Calculated properties

HSE06 hybrid DFT predicts that triclinic C15H16N5O3 (P-1, #2) has a sizes of the largest moments within atomic spheres (N) of 0.17 μB.
HSE06 hybrid DFT gives LiSrCeCl6 (P-31c) a sizes of the largest moments within atomic spheres (Ce) of 0.98 μB.
HSE06 hybrid DFT predicts that C8H20Cu3N2O14P4 (P-1) has a sizes of the largest moments within atomic spheres (Cu) of 0.77 μB.
HSE06 hybrid DFT predicts that Cs2Cu3HfF12 (R-3m) has a sizes of the largest moments within atomic spheres (Cu) of 0.82 μB.
HSE06 hybrid DFT predicts that monoclinic CoLi2O3 (C2/m, #12) has a sizes of the largest moments within atomic spheres (Co) of 0.94 μB.
HSE06 hybrid DFT gives hexagonal Rh2MgBa3O9 (P6_3/mmc, #194) a sizes of the largest moments within atomic spheres (Rh) of 0.89 μB and a sizes of the largest moments within atomic spheres (O) of 0.25 μB.
HSE06 hybrid DFT gives orthorhombic AgSr2F6 (Cmce, #64) a sizes of the largest moments within atomic spheres (Ag) of 0.62 μB.
HSE06 hybrid DFT gives monoclinic UBa2K3O6 (C2/m, #12) a sizes of the largest moments within atomic spheres (U) of 0.89 μB.
HSE06 hybrid DFT gives triclinic FeCuI2Br2 (P1, #1) a sizes of the largest moments within atomic spheres (Fe) of 3.86 μB, a sizes of the largest moments within atomic spheres (I) of 0.12 μB and a sizes of the largest moments within atomic spheres (Br) of 0.11 μB.
HSE06 hybrid DFT gives FeRuO4 (P21/c) a sizes of the largest moments within atomic spheres (Fe) of 3.99 μB, a sizes of the largest moments within atomic spheres (Ru) of 1.51 μB and a sizes of the largest moments within atomic spheres (O) of 0.18 μB.
HSE06 hybrid DFT gives PaOCl2 (Pbam) a sizes of the largest moments within atomic spheres (Pa) of 0.79 μB.
HSE06 hybrid DFT gives monoclinic PaCoPbO5 (C2/c, #15) a sizes of the largest moments within atomic spheres (Co) of 2.93 μB and a sizes of the largest moments within atomic spheres (O) of 0.17 μB.
HSE06 hybrid DFT predicts that alpha-Co2P2O7 has a sizes of the largest moments within atomic spheres (Co) of 2.66 μB.
HSE06 hybrid DFT predicts that triclinic TlMnS2O8 (P-1, #2) has a sizes of the largest moments within atomic spheres (Mn) of 3.38 μB.
HSE06 hybrid DFT gives monoclinic VY3Na4O8 (C2/m, #12) a sizes of the largest moments within atomic spheres (V) of 1.61 μB.
HSE06 hybrid DFT gives V3TeCl7 (P3m1) a sizes of the largest moments within atomic spheres (V) of 1.81 μB and a sizes of the largest moments within atomic spheres (Te) of 0.13 μB.
HSE06 hybrid DFT predicts that triclinic VCrI4 (P-1, #2) has a sizes of the largest moments within atomic spheres (Cr) of 3.72 μB and a sizes of the largest moments within atomic spheres (V) of 2.69 μB.
HSE06 hybrid DFT predicts that Ba3CaRe2O9 (P-3m1) has a sizes of the largest moments within atomic spheres (Re) of 0.78 μB and a sizes of the largest moments within atomic spheres (O) of 0.10 μB.
HSE06 hybrid DFT gives monoclinic BaCaVO9P2 (P2_1/c, #14) a sizes of the largest moments within atomic spheres (V) of 0.72 μB.
HSE06 hybrid DFT predicts that monoclinic VBaO3 (Cm, #8) has a sizes of the largest moments within atomic spheres (V) of 1.25 μB.
HSE06 hybrid DFT predicts that Ni2CoSbO6 (P1) has a sizes of the largest moments within atomic spheres (Co) of 3.04 μB, a sizes of the largest moments within atomic spheres (Ni) of 1.71 μB and a sizes of the largest moments within atomic spheres (O) of 0.20 μB.
HSE06 hybrid DFT gives monoclinic Rh2FeNa3O6 (C2/m, #12) a sizes of the largest moments within atomic spheres (Fe) of 4.06 μB and a sizes of the largest moments within atomic spheres (O) of 0.11 μB.
HSE06 hybrid DFT gives Ce2TeF4 (R-3m) a sizes of the largest moments within atomic spheres (Ce) of 0.95 μB.
HSE06 hybrid DFT gives triclinic MoHg3Se2F6 (P-1, #2) a sizes of the largest moments within atomic spheres (Mo) of 1.09 μB.
HSE06 hybrid DFT gives BaMnMoO6 (P312) a sizes of the largest moments within atomic spheres (Mn) of 2.64 μB.
HSE06 hybrid DFT gives CoZrSbO6 (P42nm) a sizes of the largest moments within atomic spheres (Co) of 3.15 μB and a sizes of the largest moments within atomic spheres (O) of 0.11 μB.
HSE06 hybrid DFT predicts that monoclinic NbNaKF6 (C2/c, #15) has a sizes of the largest moments within atomic spheres (Nb) of 0.49 μB.
HSE06 hybrid DFT gives tetragonal Cu2SrBS4 (I-42m, #121) a sizes of the largest moments within atomic spheres (Cu) of 0.23 μB.
HSE06 hybrid DFT gives monoclinic Mn5MgBr12 (C2/m, #12) a sizes of the largest moments within atomic spheres (Mn) of 4.57 μB.
HSE06 hybrid DFT predicts that monoclinic WMg2AgO6 (P2_1/c, #14) has a sizes of the largest moments within atomic spheres (Ag) of 0.46 μB and a sizes of the largest moments within atomic spheres (O) of 0.12 μB.
HSE06 hybrid DFT predicts that tetragonal PtK5O2Te (P4/mmm, #123) has a sizes of the largest moments within atomic spheres (Pt) of 0.42 μB and a sizes of the largest moments within atomic spheres (O) of 0.21 μB.
HSE06 hybrid DFT gives monoclinic AuLi2K3F9 (C2/m, #12) a sizes of the largest moments within atomic spheres (Au) of 0.41 μB and a sizes of the largest moments within atomic spheres (F) of 0.14 μB.